Calculated properties

According to DFT-LDA, delafossite CuGaO₂ (ε_[0001] = +2.4%, uniaxial) has a directionally averaged hole effective mass (harmonic mean) of 0.951 m0, a total energy per atom referenced to zero strain of 8.496 meV/atom and a uniaxial stress (+ tensile, − compressive) of 10.55 GPa.
According to DFT (PBE), rock-salt NaCl in Fm-3m has a directionally averaged hole effective mass (harmonic mean) of 1.367 m0, a modulus of rigidity (Hill average) of 14.19 GPa, a Young's modulus E in the Hill approximation of 35.47 GPa, a c11 of 47.22 GPa, a c12 of 11.82 GPa and a c44 of 12.23 GPa. In the lab, it shows a shear modulus of 14.9 GPa, a Young's modulus of 38 GPa (cubic, 293 K, polycrystal average from single-crystal data), a C11 of 49 GPa (rock-salt, 298 K), a C12 of 12.6 GPa (single crystal, 300 K, adiabatic, ultrasonic) and a C44 of 12.6 GPa (single crystal, 298 K, adiabatic).